| Crystal | System | Method | Remark | Adsorption energy before reaction (negative if bound) [eV] | Reaction energy (from the separated reactants to the separated products) [eV] | Reaction energy (from the separated reactants to the adsorbed products, before desorption) [eV] | Desorption energy of the gaseous product [eV] |
|---|---|---|---|---|---|---|---|
| H-covered GaN(000-1) | reaction GeH4(g) + H* → GeH3* + H2(g) (exchange with a surface group; the molecule's Ge atom gives one of its own H atoms to the leaving group, and takes the surface's) at a surface N atom, H on three top atoms in four, 1.05 nm² cell | rev-vdW-DF2//r²SCAN+rVV10 | not checked against measurements | -0.28 | 0.06 | 0.04 | 0.02 |